Simulation summary

[r2SCAN+U] CsBaFe3O6 (space group P21): calculated density = 4.21 g/cc
[DFT (r2SCAN)] Lu2FeCoC2 (space group P42/mcm): magnetic moment per atom = 0.0 μB/atom